Simulation summary

Task: estimate the r²SCAN result for CaEuH2Br2 (P4mm).
Answer: formation energy -1.5 eV/atom

Q: What does r²SCAN give for tetragonal TaSi<sub>2</sub> (I4/mmm, no. 139)?
A: The mean interband ε2 from 800 to 2500 nm is 14.

Q: What does r²SCAN give for rhombohedral AgTiS<sub>2</sub> (R-3m, no. 166)?
A: The colour CIELAB (L*) is 59, the colour CIELAB (a*) is 4, the colour CIELAB (b*) is 6 and the colour CIELAB (C*) is 7.

Q: What does r²SCAN+U shifted to the HSE06 gap give for orthorhombic BaDyCo<sub>4</sub>O<sub>7</sub> (Cmc2<sub>1</sub>, no. 36)?
A: The refractive index at long wavelengths is 2.06, the electronic permittivity is 4.23, the refractive index at 589 nm is 2.25, the birefringence at long wavelengths is 0.044, the birefringence at 589 nm is 0.056 and the onset of direct absorption at 1 per μm is 2.19 eV.

Task: estimate the r²SCAN+rVV10 result for trigonal ordered BiTeBr<sub>0.5</sub>Cl<sub>0.5</sub> (P3m1, no. 156).
Answer: mean Bader basin volume (Bi) 25.7 Å³, mean Bader basin volume (Te) 41.6 Å³, mean Bader basin volume (Br) 37.5 Å³ and mean Bader basin volume (Cl) 32.0 Å³

Q: What does r²SCAN give for hexagonal LaSc<sub>2</sub>Cu<sub>9</sub> (P6<sub>3</sub>/mmc, no. 194)?
A: The formation energy is -0.2 eV/atom.

Q: What does r²SCAN+rVV10 give for monoclinic La<sub>6</sub>NiCl<sub>11</sub> (C2/m, no. 12)?
A: The volume is 27 Å³/atom.

Task: estimate the r²SCAN result for orthorhombic HfNiPd (Amm2, no. 38).
Answer: interband ε2 (3 eV) 15 and interband ε2 (5 eV) 12

Q: What does r²SCAN give for tetragonal LaPdAgSn<sub>2</sub> (I-4m2, no. 119)?
A: The states at Fermi level with spin-orbit coupling is 0.38 per eV per atom.

Q: What does r²SCAN give for monoclinic Sc<sub>2</sub>Cr<sub>4</sub>Si<sub>3</sub>C<sub>3</sub> (C2/c, no. 15)?
A: The electrons per atom (filled shells, Sc 3d) is 1.9, the band centre from the Fermi level (filled shells, Sc 3d) is -3.04 eV, the electrons per atom (filled shells, Cr 3d) is 5.1, the band centre from the Fermi level (filled shells, Cr 3d) is -2.69 eV, the electrons per atom (filled shells, Si 3p) is 2.9 and the electrons per atom (filled shells, C 2p) is 3.2.

Task: estimate the r²SCAN+rVV10 result for Cs2CuNbSe4 (Fddd).
Answer: hole mass (along a) 0.94 m_e, hole mass (along b) 6.2 m_e and hole mass (along c) 22 m_e

Q: What does r²SCAN give for orthorhombic CaLaInSn (Pmmm, no. 47)?
A: The shear modulus is 29.2 GPa, the Young's modulus is 72.5 GPa, the Poisson ratio is 0.24, the density is 5.81 g/cm³, the hydrostatic bulk modulus is 46.3 GPa and the universal anisotropy index is 0.30.